formula, method, remark, migration energy of the Cl interstitial or interstitialcy along [001] [eV]
grain boundary diffusion of Cl along the Σ5 (310)[001] symmetric tilt grain boundary in fcc Rh, GGA-PBEsol, the same calculation in r2SCAN missed its lab check; may depend on the cell's width, 1.25